Simulation summary

We ran r2SCAN+SOC on Sr2PtZn (space group P21/m) and found that its formation energy from the elements is -0.6 eV per atom. We ran rVV10 on Nb₃WSe₈ (space group Cm, #8) and found that its formation energy from the elements is -0.7 eV per atom. When NiPO₄ (space group I4₁md, #109) is calculated with LDA (remark: doubtful: it includes the strain energy of another functional's geometry), the formation energy from the elements is -1.7 eV per atom. We ran HSE06 on Cd4ZnSe4S (space group P1) and found that its formation energy from the elements is -0.8 eV per atom. We ran MACE-MPA-0 (machine-learned potential) on TaSn3SSe7 (space group Pm) (remark: doubtful: it includes the strain energy of another functional's geometry) and found that its formation energy from the elements is -0.5 eV per atom. When YSc₂Hf₃N₆ (space group C2/m, #12) is calculated with PBEsol, the formation energy from the elements is -2.0 eV per atom. We ran r2SCAN on CoPdHf₃Si₄ (space group Cm, #8) and found that its formation energy from the elements is -0.7 eV per atom. When SrZn₄Ge₃ (space group P4/mmm, #123) is calculated with r2SCAN, the formation energy from the elements is -0.2 eV per atom. When Ni₅AgAu₂In₁₆ (space group I222, #23) is calculated with r2SCAN, the formation energy from the elements is -0.1 eV per atom. We ran r2SCAN on La2PuB6C3 (space group R-3m) (remark: not the ground state) and found that its formation energy from the elements is -0.5 eV per atom. We ran SevenNet-0 (machine-learned potential) on Sb₂OS₂ (space group C2/m, #12) and found that its formation energy from the elements is -0.6 eV per atom. When a sheet of V2CS2 (space group P-3m1) (1 layer) is calculated with r2SCAN+D3(BJ), the formation energy from the elements is -0.9 eV per atom. We ran PBEsol on Sc₄N₂Se₃ (space group C2/m, #12) and found that its formation energy from the elements is -1.8 eV per atom. We ran PBEsol on Cu₃Au₅In (space group Cm, #8) and found that its formation energy from the elements is -0.1 eV per atom. When Bi₃SbSe₆ (space group P2₁/m, #11) is calculated with MACE-MPA-0 (machine-learned potential), the formation energy from the elements is -0.4 eV per atom. When CdAlSbS (space group R3m, #160) is calculated with N12 (remark: doubtful: it includes the strain energy of another functional's geometry), the formation energy from the elements is -0.3 eV per atom. We ran HSE06 on Mg₂Sc₃Pd₄ (space group P3̄m1, #164) (remark: doubtful: it includes the strain energy of another functional's geometry) and found that its formation energy from the elements is -0.8 eV per atom. When Si₂SO₃ (space group C2, #5) is calculated with revTPSS, the formation energy from the elements is -2.2 eV per atom. We ran WC on La₃Rh₂Ga₃ (space group P6̄2m, #189) (remark: doubtful: it includes the strain energy of another functional's geometry) and found that its formation energy from the elements is -0.6 eV per atom. When Hg2Zn8S2Te7Se (space group C2) is calculated with PBEsol, the formation energy from the elements is -0.4 eV per atom. When CsAuSe₃ (space group C2/c, #15) is calculated with PET-OMat-S+D3(BJ) (machine-learned potential), the formation energy from the elements is -0.5 eV per atom. When LaZrPd₂Sb₂ (space group P3̄m1, #164) is calculated with r2SCAN, the formation energy from the elements is -1.0 eV per atom. When ordered Na₀.₂₅Li₀.₇₅O (space group C2/m, #12) is calculated with SevenNet-l3i5 (machine-learned potential), the formation energy from the elements is -1.3 eV per atom. We ran HSE06 on BeV₂O₆ (space group C2, #5) and found that its formation energy from the elements is -2.4 eV per atom. When ordered Hf₀.₅Ti₀.₅Ni₄ (space group P4/m, #83) is calculated with r2SCAN, the formation energy from the elements is -0.3 eV per atom. When MoBrCl₃ (space group C2/m, #12) is calculated with HSE06 (remark: doubtful: it includes the strain energy of another functional's geometry), the formation energy from the elements is -0.8 eV per atom. When Ba₃HfTi₂O₉ (space group Amm2, #38) is calculated with r2SCAN, the formation energy from the elements is -3.6 eV per atom. When SrCaNCl (space group R3m, #160) is calculated with PET-OMAD-S (machine-learned potential), the formation energy from the elements is -1.6 eV per atom. We ran r2SCAN on NiRh₃Ag₂Cu₆ (space group I4mm, #107) and found that its formation energy from the elements is 0.1 eV per atom. We ran r2SCAN+rVV10 on a sheet of W2SeTe3 (space group Cm) (1 layer) and found that its formation energy from the elements is -0.1 eV per atom. We ran r2SCAN on BeHgS₂ (space group I4̄2d, #122) and found that its formation energy from the elements is -0.7 eV per atom. We ran optPBE-vdW on Sc₃RuCoGa₄ (space group P6̄, #174) and found that its formation energy from the elements is -0.6 eV per atom.